DFT results

S on N's site next to S on N's site in wurtzite AlN (space group P63mc) (charge -1, spin 1/2, about Cs symmetry, nucleus: Al with 4 N at 1.88 to 1.91 Å, 3.27 Å from the atom with the most spin) was studied in PBEsol on HSE06 geometries, where its ²⁷Al nuclear quadrupole coupling constant (NQCC) equals -2.40 MHz and its spin-up minus spin-down electron count in the atom's Voronoi cell equals 0.011 electrons.
Within PBEsol on HSE06 geometries, the Zn_Al-Hf_Al associate in alpha-Al2O3 (charge -1, spin 1/2, about C1 symmetry, nucleus: Al with 6 O at 1.81 to 2.00 Å, 3.27 Å from the atom with the most spin) is found to have a ²⁷Al nuclear quadrupole coupling constant (NQCC) of -3.52 MHz and a spin-up minus spin-down electron count in the atom's Voronoi cell of 0.007 electrons.